Calculated properties

1. non-crystalline MoO3 bearing 4.1 surface OH per nm² as a stand-in for the native oxide of Mo metal in comparison with non-crystalline SiO2 bearing 4.1 surface OH per nm², initial uptake of tricarbonyl(trimethylenemethane)ruthenium with no inhibitor, under 10 Pa of precursor: transition-state theory on HSE06-D3(BJ)//r2SCAN+rVV10 (no better than guessing on published processes) (remark: r2SCAN+rVV10 missed its lab check on sticking probabilities; first steps on ideal surfaces, not a film's selectivity; one patch of a glass that a learned potential made; the limits are for a further step that takes 1 s or no time; the reference surface relaxed to a lower form; the slab has a lower form; this approach missed its lab check on selectivity; uptake on oxidised Mo may be too low) lower end of the estimated range of log10 of the oxidised Mo versus SiO2 uptake-rate ratio at 250 °C 1.4, lower end of the estimated range of log10 of the oxidised Mo versus SiO2 uptake-rate ratio at 350 °C -0.6, upper limit of the common logarithm of the ratio of the uptake rate on oxidized molybdenum to that on SiO2 at 250 °C 3.7, upper limit of the common logarithm of the ratio of the uptake rate on oxidized molybdenum to that on SiO2 at 350 °C 6.1